DFT results

## gas-phase dissociative electron attachment e⁻ + ZnEt(NH2) → Zn(NH2) + C2H5⁻
PBE0-D3(BJ)//ωB97X-D3(BJ) results
remark: not checked against measurements
thermochemical reaction threshold ΔE(0 K): 3.23 eV

## the gas-phase dissociative ionization e⁻ + CoEt(CO)3 → CoEt(CO)2 + CO⁺ + 2 e⁻
PBE0-D3(BJ)//ωB97X-D3(BJ) results
remark: not checked against measurements
thermochemical reaction threshold ΔE(0 K): 15.11 eV

## gas-phase dissociative electron attachment e⁻ + Ru(EtCp)Et(CO) → Ru(EtCp)(CO) + C2H5⁻
B2GP-PLYP-D3(BJ)//ωB97X-D3(BJ) results
remark: not checked against measurements
thermochemical reaction threshold ΔE(0 K): 3.50 eV

## gas-phase dissociative electron attachment e⁻ + dmae → (CH3)2NCH2CHO + H⁻, parent molecule: 2-dimethylaminoethoxyl radical
B2GP-PLYP-D3(BJ)//ωB97X-D3(BJ) results
remark: not checked against measurements
thermochemical reaction threshold ΔE(0 K): 0.12 eV

## gas-phase dissociative ionization e⁻ + PHMe2 → PMe2⁺ + H + 2 e⁻
PBE0-D3(BJ)//ωB97X-D3(BJ) results
remark: not checked against measurements
thermochemical reaction threshold ΔE(0 K): 11.21 eV

## the gas-phase dissociative electron attachment e⁻ + Y(SiH3)Cl2 → YCl2⁻ + SiH3
r2SCAN-D4//ωB97X-D3(BJ) results
remark: not checked against measurements
thermochemical reaction threshold ΔE(0 K): 1.11 eV

## e + SbH2(NH2) → H + SbH(NH2)+ + 2e (dissociative ionization, gas phase)
CCSD(T)//ωB97X-D3(BJ) results
remark: not checked against measurements
thermochemical reaction threshold ΔE(0 K): 9.89 eV

## gas-phase dissociative ionization e⁻ + CH2NHMe → CH3NHCH + H⁺ + 2 e⁻, parent molecule: methylaminomethyl radical
ωB97M-V//ωB97X-D3(BJ) results
remark: not checked against measurements
thermochemical reaction threshold ΔE(0 K): 16.41 eV

## dissociative electron attachment to gas-phase Mo(PF3)4 forming PF3⁻ and Mo(PF3)3
B2GP-PLYP-D3(BJ)//ωB97X-D3(BJ) results
remark: not checked against measurements
thermochemical reaction threshold ΔE(0 K): 1.97 eV

## gas-phase dissociative electron attachment e⁻ + ScCl3(NHMe2) → ScCl3⁻ + HNMe2
r2SCAN-D4//ωB97X-D3(BJ) results
remark: not checked against measurements
thermochemical reaction threshold ΔE(0 K): -0.05 eV

## gas-phase dissociative electron attachment e⁻ + NEtMe → CH3NCHCH3 + H⁻, parent molecule: ethylmethylaminyl radical
CCSD(T)//ωB97X-D3(BJ) results
remark: not checked against measurements
thermochemical reaction threshold ΔE(0 K): 0.50 eV

## the gas-phase dissociative ionization e⁻ + Ca(OH) → Ca + OH⁺ + 2 e⁻
r2SCAN-D4//ωB97X-D3(BJ) results
remark: not checked against measurements
thermochemical reaction threshold ΔE(0 K): 17.37 eV

## dissociative attachment process e + VOBr → Br + VO⁻ in the gas phase
PBE0-D3(BJ)//ωB97X-D3(BJ) results
remark: not checked against measurements
thermochemical reaction threshold ΔE(0 K): 2.77 eV

## the gas-phase ion-pair formation e⁻ + GeFI → GeI⁺ + F⁻ + e⁻
B2GP-PLYP-D3(BJ)//ωB97X-D3(BJ) results
remark: not checked against measurements
thermochemical reaction threshold ΔE(0 K): 9.03 eV

## dissociative attachment process e + LaCl2(NCO) → Cl + LaCl(NCO)⁻ in the gas phase
ωB97M-V//ωB97X-D3(BJ) results
remark: not checked against measurements
thermochemical reaction threshold ΔE(0 K): 4.04 eV

## the gas-phase ion-pair formation e⁻ + CrF2 → CrF⁺ + F⁻ + e⁻
B2GP-PLYP-D3(BJ)//ωB97X-D3(BJ) results
remark: not checked against measurements
thermochemical reaction threshold ΔE(0 K): 9.76 eV